Calculations on TiNbGe₂Si₂ [C2, no. 5] (+0.8% biaxial strain parallel to (100)) with PBE yield a theoretical band gap Eg of 0.00 eV. With SevenNet-l3i5 (machine-learned potential), we obtain for Sc₂PbSnO₆ (scandium lead tin oxide) [R-3, no. 148] a bulk modulus B0 of 114 GPa. Calculations on KGe3VO9 [P-6c2] with r²SCAN yield a largest atomic spin magnetic moment of 0.000 μB. Calculations on ordered In₀.₇₅Al₀.₂₅N [Pm, no. 6] (-1.5% biaxial strain parallel to (100)) with r²SCAN yield a theoretical band gap Eg of 0.72 eV.